First-principles data

- amorphous multicomponent oxide with In, Ga and Zn cations in a mole ratio of 10:1:1, Zn atom (bonded to 4 O; 2.81 Å from the defect) at interstitial H (charge +1; as a hydroxyl; nearest metals In at 2.8 Å, Zn at 2.8 Å, In at 2.9 Å, Ga at 3.4 Å and In at 3.7 Å): HSE06 on r2SCAN geometries (remark: such values missed their lab check; a learned potential made the glass; includes a lasting rearrangement of the glass) ⁶⁷Zn quadrupolar coupling constant C_Q 32.5 MHz
- amorphous Ga-Zn oxide (Ga:Zn = 1:1), Zn atom (bonded to 4 O; 3.63 Å from the defect) at an O vacancy holding one H (charge -1; as H on metal; the missing O was bonded to 1 Ga and 3 Zn; nearest metals Ga at 1.8 Å, Zn at 2.6 Å, Zn at 2.6 Å, Zn at 2.7 Å and Ga at 2.8 Å): HSE06 on r2SCAN geometries (remark: such values missed their lab check; a learned potential made the glass; metals trap two of the electrons; includes a lasting rearrangement of the glass) ⁶⁷Zn quadrupolar coupling constant C_Q -15.1 MHz
- amorphous Ga-Zn mixed oxide with a molar Ga-to-Zn ratio of 2:1, Zn atom (bonded to 4 O at 1.87 to 2.14 Å), defect-free, quenched sample 4: r2SCAN with semicore states (remark: such values missed their lab check; a learned potential made the glass) ⁶⁷Zn quadrupolar coupling constant C_Q 30.4 MHz
- amorphous Ga-Zn oxide (Ga:Zn = 1:2), Zn atom (bonded to 4 O; 3.72 Å from the defect) at interstitial H (charge -1; as H on metal; nearest metals Zn at 1.6 Å, Zn at 1.6 Å, Ga at 3.0 Å, Zn at 3.5 Å and Zn at 3.6 Å): LAK on r2SCAN geometries (remark: such values missed their lab check; a learned potential made the glass; usually not the lowest form at this charge; includes a lasting rearrangement of the glass) ⁶⁷Zn quadrupolar coupling constant C_Q 16.4 MHz
- amorphous In-Zn oxide (In:Zn = 1:5), Zn atom (neighbours O at 1.87, 1.89 and 1.89 Å; nearest metal Zn at 2.86 Å; 2.53 Å from the defect) at an O vacancy (charge +2; the missing O was bonded to 1 In and 3 Zn; nearest metals Zn at 2.4 Å, Zn at 2.5 Å, Zn at 2.7 Å, Zn at 3.1 Å and In at 3.1 Å): LAK on r2SCAN geometries (remark: such values missed their lab check; a learned potential made the glass; includes a lasting rearrangement of the glass) ⁶⁷Zn quadrupolar coupling constant C_Q 57.3 MHz, asymmetry ηQ of the quadrupole coupling tensor 0.10
- amorphous In-Ga-Zn oxide (In:Ga:Zn = 1:1:4), Zn atom (bonded to 4 O; 3.79 Å from the defect) at an O vacancy holding two H (charge +2; as one H on metal and a hydroxyl; the missing O was bonded to 1 In, 1 Ga and 2 Zn; nearest metals Ga at 1.9 Å, Zn at 2.0 Å, In at 2.6 Å, Ga at 3.3 Å and Zn at 3.5 Å): LAK on r2SCAN geometries (remark: such values missed their lab check; a learned potential made the glass; the structure isn't a minimum in HSE06) ⁶⁷Zn quadrupolar coupling constant C_Q 15.2 MHz
- amorphous multicomponent oxide with In, Ga and Zn cations in a mole ratio of 4:1:1, Zn atom (bonded to 5 O at 2.00 to 2.20 Å), defect-free, quenched sample 6: LAK on r2SCAN geometries (remark: such values missed their lab check; a learned potential made the glass) ⁶⁷Zn quadrupolar coupling constant C_Q -12.2 MHz
- amorphous In-Ga-Zn oxide (In:Ga:Zn = 1:1:2), Zn atom (bonded to 4 O; 3.40 Å from the defect) at an O vacancy with one H 2.1 Å away (charge -1; as H on metal; the missing O was bonded to 1 Ga and 3 Zn; the metals nearest to the vacant site are Ga at 1.5 Å, Zn at 1.7 Å, Zn at 1.8 Å, Zn at 2.0 Å and Zn at 3.3 Å): LAK on r2SCAN geometries (remark: such values missed their lab check; a learned potential made the glass; it may ionize in a larger cell; metals trap two of the electrons, and in HSE06 such forms are almost never as stable as charge +1) ⁶⁷Zn quadrupolar coupling constant C_Q -29.3 MHz
- amorphous In-Zn mixed oxide with a molar In-to-Zn ratio of 1:3, Zn atom (bonded to 4 O; 3.55 Å from the defect) (the lower in coupling of 2 such) at interstitial H (charge -1; as H on metal; nearest metals Zn at 1.6 Å, In at 1.9 Å, Zn at 2.7 Å, Zn at 3.0 Å and Zn at 3.1 Å): HSE06 on r2SCAN geometries (remark: such values missed their lab check; a learned potential made the glass; usually not the lowest form at this charge) ⁶⁷Zn quadrupolar coupling constant C_Q -16.9 MHz
- amorphous In-Ga-Zn oxide (In:Ga:Zn = 1:3:6), Zn atom (bonded to 4 O; 3.66 Å from the defect) at an O vacancy holding one H (charge -1; as H on metal; the missing O was bonded to 1 Ga and 3 Zn; nearest metals Zn at 1.5 Å, Ga at 1.7 Å, Zn at 2.0 Å, Zn at 2.3 Å and Ga at 3.4 Å): r²SCAN (remark: such values missed their lab check; a learned potential made the glass; metals trap two of the electrons, and in HSE06 such forms are almost never as stable as charge +1; the sign means little, as η is near 1) ⁶⁷Zn quadrupolar coupling constant C_Q 20.9 MHz, asymmetry ηQ of the quadrupole coupling tensor 0.95
- amorphous In-Zn mixed oxide with a molar In-to-Zn ratio of 1:2, Zn atom (with a share of the trapped electrons; neighbours O at 1.87, 2.04 and 2.07 Å; nearest metal Zn at 2.41 Å; 1.91 Å from the defect) at an O vacancy with one H 2.9 Å away (charge -1; as H on metal; the missing O was bonded to 1 In and 3 Zn; the metals nearest to the vacant site are Zn at 1.5 Å, Zn at 1.6 Å, Zn at 1.9 Å, In at 2.7 Å and In at 2.9 Å): LAK on r2SCAN geometries (remark: such values missed their lab check; a learned potential made the glass; metals trap two of the electrons, and in HSE06 such forms are almost never as stable as charge +1) ⁶⁷Zn quadrupolar coupling constant C_Q -24.9 MHz, asymmetry ηQ of the quadrupole coupling tensor 0.64
- amorphous multicomponent oxide with In, Ga and Zn cations in a mole ratio of 1:3:2, Zn atom (bonded to 4 O at 1.93 to 2.15 Å), defect-free, quenched sample 6: r2SCAN with semicore states (remark: such values missed their lab check; a learned potential made the glass) ⁶⁷Zn quadrupolar coupling constant C_Q -28.5 MHz
- amorphous Ga-Zn mixed oxide with a molar Ga-to-Zn ratio of 1:5, Zn atom (bonded to 4 O at 1.92 to 1.99 Å), defect-free, quenched sample 5: LAK on r2SCAN geometries (remark: such values missed their lab check; a learned potential made the glass) ⁶⁷Zn quadrupolar coupling constant C_Q 11.0 MHz
- amorphous Ga-Zn mixed oxide with a molar Ga-to-Zn ratio of 5:1, Zn atom (bonded to 4 O; 3.61 Å from the defect) at an O vacancy holding one H (charge -1; as H on metal; the missing O was bonded to 3 Ga; nearest metals Ga at 1.6 Å, Ga at 2.1 Å, Ga at 2.2 Å, Zn at 3.2 Å and Ga at 3.6 Å): HSE06 on r2SCAN geometries (remark: such values missed their lab check; a learned potential made the glass; metals trap two of the electrons) ⁶⁷Zn quadrupolar coupling constant C_Q 15.7 MHz
- amorphous multicomponent oxide with In, Ga and Zn cations in a mole ratio of 5:1:3, Zn atom (bonded to 4 O; 2.97 Å from the defect) at an O vacancy holding one H (charge -1; as H on metal; the missing O was bonded to 2 In and 2 Zn; nearest metals In at 1.7 Å, In at 2.0 Å, Zn at 2.3 Å, Zn at 2.9 Å and Ga at 3.6 Å): HSE06 on r2SCAN geometries (remark: such values missed their lab check; a learned potential made the glass; it may ionize in a larger cell; metals trap two of the electrons, and in HSE06 such forms are almost never as stable as charge +1) ⁶⁷Zn quadrupolar coupling constant C_Q -25.6 MHz
- amorphous form of InGaZnO4, Zn atom (bonded to 4 O; 3.81 Å from the defect) at an O vacancy holding one H (charge -1; as H on metal; the missing O was bonded to 2 Ga and 1 Zn; nearest metals Ga at 1.4 Å, Zn at 1.9 Å, Ga at 2.3 Å, Ga at 3.0 Å and Zn at 3.4 Å): HSE06 on r2SCAN geometries (remark: such values missed their lab check; a learned potential made the glass; it may ionize in a larger cell; metals trap two of the electrons, and in HSE06 such forms are almost never as stable as charge +1) ⁶⁷Zn quadrupolar coupling constant C_Q 27.9 MHz
- amorphous In-Ga-Zn oxide (In:Ga:Zn = 3:1:1), Zn atom (bonded to 5 O; 3.99 Å from the defect) at an O vacancy holding two H (charge +2; as one H on metal and a hydroxyl; the missing O was bonded to 1 In and 2 Ga; nearest metals Ga at 1.9 Å, Ga at 2.2 Å, In at 2.8 Å, In at 3.4 Å and In at 3.5 Å): LAK on r2SCAN geometries (remark: such values missed their lab check; a learned potential made the glass) ⁶⁷Zn quadrupolar coupling constant C_Q -19.1 MHz
- amorphous multicomponent oxide with In, Ga and Zn cations in a mole ratio of 2:1:1, Zn atom (bonded to 3 O; to 4 O without the defect; 2.86 Å from the defect) at interstitial H (charge -1; as H on metal; nearest metals In at 1.8 Å, In at 2.7 Å, Zn at 2.8 Å, Zn at 2.9 Å and Zn at 3.5 Å): LAK on r2SCAN geometries (remark: such values missed their lab check; a learned potential made the glass; usually not the lowest form at this charge; the sign means little, as η is near 1) ⁶⁷Zn quadrupolar coupling constant C_Q -46.9 MHz
- amorphous multicomponent oxide with In, Ga and Zn cations in a mole ratio of 2:1:3, Zn atom (bonded to 4 O; to 5 O without the defect; 2.28 Å from the defect) at an O vacancy (charge +2; the missing O was bonded to 2 In and 1 Zn; nearest metals Zn at 2.3 Å, In at 2.3 Å, In at 2.8 Å, In at 3.1 Å and In at 3.2 Å): r²SCAN (remark: such values missed their lab check; a learned potential made the glass) ⁶⁷Zn quadrupolar coupling constant C_Q 32.2 MHz, asymmetry ηQ of the quadrupole coupling tensor 0.61
- amorphous In-Ga-Zn oxide (In:Ga:Zn = 5:1:6), Zn atom (bonded to 4 O; 3.79 Å from the defect) at an O vacancy with one H 2.5 Å away (charge -1; as H on metal; the missing O was bonded to 3 In; the metals nearest to the vacant site are In at 1.9 Å, In at 2.2 Å, In at 2.4 Å, In at 2.5 Å and Ga at 3.6 Å): HSE06 on r2SCAN geometries (remark: such values missed their lab check; a learned potential made the glass; it may ionize in a larger cell; metals trap two of the electrons, and in HSE06 such forms are almost never as stable as charge +1; includes a lasting rearrangement of the glass) ⁶⁷Zn quadrupolar coupling constant C_Q -14.6 MHz
- amorphous multicomponent oxide with In, Ga and Zn cations in a mole ratio of 1:4:1, Zn atom (bonded to 4 O at 1.90 to 2.19 Å), defect-free, quenched sample 7: r2SCAN with semicore states (remark: such values missed their lab check; a learned potential made the glass) ⁶⁷Zn quadrupolar coupling constant C_Q 39.0 MHz